Simulation summary

2-atom Al cluster on β-Si3N4(10-10) with 4.5 NH2 and 4.5 NH per nm², adsorbed without reacting with the surface; GGA-PBEsol (remark: the same calculation in r2SCAN+rVV10 missed its lab check; may include a change of the surface itself; an atom lies within the surface); energy of the heaped or upright form relative to the flat-lying form: 0.15 eV